Computed values

Li3SeH in Pm-3m, +1% biaxial strain in the (111) plane by GGA-PBEsol → volume 12.3 Å³ per atom
Ca<sub>3</sub>FeN<sub>3</sub> in Cmcm by LDA → density of states within about 0.4 eV of the Fermi level 0.533 states/eV per atom, spin polarisation near the Fermi level -4.15 %, largest spin moment on one atom 1.352 μB
silver tetrathioarsenate in Pmn2<sub>1</sub> by PET-MAD-S 1.6 (machine-learned potential) → formation energy -0.17 eV per atom
Mg<sub>3</sub>NbO<sub>4</sub> in Cmmm by r²SCAN → volume 9.8 Å³ per atom
C18H8Se4 in P21/c by r²SCAN+D3(BJ) → formation energy 0.11 eV per atom
ReWCr<sub>10</sub> in P-1, (001) biaxial strain, ε = +3% by r²SCAN+rVV10 → density of states within about 0.4 eV of the Fermi level 0.793 states/eV per atom, energy relative to the unstrained cell 33.64 meV/atom, mean in-plane stress, positive in tension 14.12 GPa
TiZrCN in R3m, uniaxially strained by -2.4% along [1-100] by r²SCAN → volume 11.1 Å³ per atom
Ga3Al2As4Sb in Cm by LAK (remark: doubtful) → mean electron effective mass 0.21 electron masses